## LiSrGaAs2 (I-4m2)
HSE06 hybrid DFT results
calculated least direct gap: 0.96 eV

## CsNO3 (caesium nitrate) (P63/mmc)
r2SCAN meta-GGA results
calculated least direct gap: 3.51 eV

## LaH3 (lanthanum(III) hydride) (Fm-3m)
HSE06 hybrid DFT results
calculated least direct gap: 0.42 eV
measured: optical gap 1.87 eV

## CsBe2F5 (P31m)
HSE06 hybrid DFT results
calculated least direct gap: 8.86 eV
density: 3.22 g/cm³
energy above competing phases: 15 meV/atom

## YHS (P63/mmc)
DFT (PBE) results
calculated least direct gap: 2.03 eV

## Be2MnO4 (Cmmm)
r²SCAN+U results
calculated least direct gap: 1.27 eV

## KPbF3 (Cmc21)
PBE0 results
calculated least direct gap: 6.02 eV
density: 5.16 g/cm³
energy above competing phases: 48 meV/atom

## AcAlF6 (R-3m)
HSE06 hybrid DFT results
calculated least direct gap: 9.95 eV

## Li3BS3 (lithium orthothioborate) (R3c)
r2SCAN meta-GGA results
calculated least direct gap: 2.73 eV

## PtRuF6 (R-3)
r²SCAN+rVV10 results
calculated least direct gap: 0.44 eV

## geversite (platinum diantimonide)
HSE06 hybrid DFT results
calculated least direct gap: 0.31 eV
measured: smallest direct gap 0.4 eV

## KB2AsO6 (Cc)
HSE06 hybrid DFT results
calculated least direct gap: 4.83 eV